At the DFT (LDA) level, V_S[0] in nickel(II) sulfide (NiS) (P-3m1) (36-atom supercell) shows a DOS near E_F (about ±0.4 eV) of 0.748 states/eV per atom. At the DFT-PBEsol level, NbO4V (010) (P2_1/c) (film thickness 4.7 Å) shows an EA of 5.02 eV.